{"formula": "amorphous In-Zn oxide (In:Zn = 1:5)", "case": "O atom (bonded to 4 Zn; 3.81 Å from the defect) at an O vacancy (charge +2; the missing O was bonded to 4 Zn; nearest metals Zn at 2.0 Å, Zn at 2.4 Å, Zn at 2.4 Å, Zn at 2.5 Å and Zn at 3.2 Å)", "xc": "DFT-r2SCAN", "remark": "such values missed their lab check; a learned potential made the glass; includes a lasting rearrangement of the glass", "¹⁷O C_Q [MHz]": 2.12, "asymmetry parameter of the nuclear quadrupole interaction": 0.29}
{"formula": "amorphous In-Ga-Zn oxide (In:Ga:Zn = 1:3:2)", "case": "O atom (bonded to 1 In, 2 Ga and 1 Zn at 1.93 to 2.21 Å), defect-free, quenched sample 3", "xc": "r²SCAN with semicore states", "remark": "such values missed their lab check; a learned potential made the glass; the sign means little, as η is near 1", "¹⁷O C_Q [MHz]": -2.71}
{"formula": "In-Ga-Zn oxide (amorphous, 1:1:2 metal atomic ratio)", "case": "O atom (bonded to 2 In and 2 Zn; 3.88 Å from the defect) at interstitial H (charge +1; as a hydroxyl; nearest metals Zn at 2.3 Å, Ga at 2.4 Å, Ga at 2.7 Å, Zn at 2.9 Å and Zn at 3.1 Å)", "xc": "HSE06 on r²SCAN geometries", "remark": "such values missed their lab check; a learned potential made the glass; includes a lasting rearrangement of the glass", "¹⁷O C_Q [MHz]": -1.85}
{"formula": "In-Ga-Zn oxide (amorphous, 1:2:1 metal atomic ratio)", "case": "O atom (bonded to 2 Ga and 1 Zn; 3.55 Å from the defect) at an O vacancy (charge +2; the missing O was bonded to 1 In and 2 Ga; nearest metals Ga at 2.0 Å, In at 2.4 Å, Ga at 2.6 Å, Zn at 2.6 Å and In at 3.2 Å)", "xc": "HSE06 on r²SCAN geometries", "remark": "such values missed their lab check; a learned potential made the glass; includes a lasting rearrangement of the glass", "¹⁷O C_Q [MHz]": 5.40}
{"formula": "amorphous InGaZnO4 cooled from the melt at 270 K/ps", "case": "O atom (bonded to 1 In and 2 Ga; 3.28 Å from the defect) at interstitial H (charge +1; as a hydroxyl; nearest metals Zn at 2.3 Å, Zn at 2.4 Å, Ga at 2.5 Å, Ga at 2.8 Å and In at 3.2 Å)", "xc": "HSE06 on r²SCAN geometries", "remark": "such values missed their lab check; a learned potential made the glass", "¹⁷O C_Q [MHz]": 5.74}
{"formula": "In-Ga-Zn oxide (amorphous, 3:1:1 metal atomic ratio)", "case": "O atom (bonded to 2 In and 1 Zn; 2.57 Å from the defect) at interstitial H (charge -1; as H on metal; nearest metals In at 1.8 Å, Zn at 1.9 Å, Ga at 2.7 Å, In at 2.9 Å and In at 3.3 Å)", "xc": "HSE06 on r²SCAN geometries", "remark": "such values missed their lab check; a learned potential made the glass; usually not the lowest form at this charge", "¹⁷O C_Q [MHz]": 5.52}
{"formula": "amorphous Ga-Zn-O with Ga:Zn = 2:1", "case": "O atom (bonded to 2 Ga and 1 Zn; 3.11 Å from the defect) at an O vacancy holding one H (charge -1; as H on metal; the missing O was bonded to 3 Ga; nearest metals Ga at 1.9 Å, Ga at 1.9 Å, Ga at 2.3 Å, Zn at 3.2 Å and Ga at 3.3 Å)", "xc": "DFT-r2SCAN", "remark": "such values missed their lab check; a learned potential made the glass; metals trap two of the electrons, and in HSE06 such forms are almost never as stable as charge +1", "¹⁷O C_Q [MHz]": 4.77, "asymmetry parameter of the nuclear quadrupole interaction": 0.10}
{"formula": "amorphous In-Ga oxide (In:Ga = 1:5)", "case": "O atom (bonded to 3 Ga; 3.28 Å from the defect) at an O vacancy holding two H (charge 0; as two H on metals; the missing O was bonded to 3 Ga; nearest metals Ga at 2.0 Å, Ga at 2.0 Å, Ga at 2.5 Å, Ga at 3.2 Å and Ga at 3.6 Å)", "xc": "DFT-r2SCAN", "remark": "such values missed their lab check; a learned potential made the glass", "¹⁷O C_Q [MHz]": 4.36, "asymmetry parameter of the nuclear quadrupole interaction": 0.44}